Calculated properties

r2SCAN gives Ba2MnZnSb2F2 (P-4m2) (remark: or more) a m_h* along the heaviest direction of 50 m₀.
r2SCAN gives CaMn2Sb2 (P-3m1) a m_h* along the heaviest direction of 1.21 m₀, an energy separation between the highest and second-highest valence bands at the VBM k-point of 0.00 eV, a minimum energy separation to the next conduction band for states near the CBM of 0.62 eV and a smallest energy separation to the next band among states near the valence band maximum of 0.00 eV.
r2SCAN+rVV10 gives Al2Te5 (C2/m) a m_h* along the heaviest direction of 1.41 m₀, an energy separation between the highest and second-highest valence bands at the VBM k-point of 0.40 eV, a minimum energy separation to the next conduction band for states near the CBM of 0.34 eV, a smallest energy separation to the next band among states near the valence band maximum of 0.23 eV and an avg. intralayer hole eff. mass of 0.41 m₀.
r2SCAN+rVV10 gives Cd3LaSe5Tl (P3m1) a m_h* along the heaviest direction of 1.27 m₀, an energy separation between the highest and second-highest valence bands at the VBM k-point of 0.47 eV, a minimum energy separation to the next conduction band for states near the CBM of 0.62 eV and a smallest energy separation to the next band among states near the valence band maximum of 0.31 eV.
r2SCAN predicts that As6Hg7O18 (R32) has a m_h* along the heaviest direction of 34.41 m₀, an energy separation between the highest and second-highest valence bands at the VBM k-point of 1.67 eV, a minimum energy separation to the next conduction band for states near the CBM of 1.84 eV, a smallest energy separation to the next band among states near the valence band maximum of 1.45 eV, an energy separation between the CBM and the opposite-spin conduction band edge of 0.00 eV and an energy separation between the VBM and the opposite-spin valence band edge of 0.00 eV.
r2SCAN gives P2S6Sn (R3) (remark: or more) a m_h* along the heaviest direction of 50 m₀.
r2SCAN predicts that SnO (Pca21) has a m_h* along the heaviest direction of 1.57 m₀, an energy separation between the highest and second-highest valence bands at the VBM k-point of 0.72 eV, a minimum energy separation to the next conduction band for states near the CBM of 0.00 eV, a smallest energy separation to the next band among states near the valence band maximum of 0.56 eV, a r2SCAN conduction-band effective mass along the lightest intralayer direction of 0.40 m₀ and a ratio of maximum to minimum in-plane electron effective mass in r2SCAN of 1.4.
r2SCAN predicts that Rb2ZrO3 (rubidium metazirconate) (C2/m) has a m_h* along the heaviest direction of 3.31 m₀, an energy separation between the highest and second-highest valence bands at the VBM k-point of 0.33 eV, a minimum energy separation to the next conduction band for states near the CBM of 0.50 eV and a smallest energy separation to the next band among states near the valence band maximum of 0.21 eV.